Simulation summary

monoclinic Ag8Cu (C2/m) / r²SCAN / shortest distance from Cu to its first shell of neighbours 2.708 Å / longest distance from Cu to its first shell of neighbours 3.056 Å
monoclinic Co4Cu5Ni (P2/m) / r²SCAN / shortest distance from Cu to its first shell of neighbours 2.435 Å / longest distance from Cu to its first shell of neighbours 2.571 Å
trigonal AuCuPd2Sn2 (P3m1) / r²SCAN (remark: doubtful: the cells may differ in a second way, such as a distortion that only some of them made, so their differences needn't come from the stated change) / shortest distance from Cu to its first shell of neighbours 2.703 Å
monoclinic Ca3CuRh (P21/m) / r²SCAN / shortest distance from Cu to its first shell of neighbours 2.337 Å / longest distance from Cu to its first shell of neighbours 2.337 Å
monoclinic AgCuO4Sc2 (C2/m) / r²SCAN / shortest distance from Cu to its first shell of neighbours 1.862 Å / longest distance from Cu to its first shell of neighbours 1.863 Å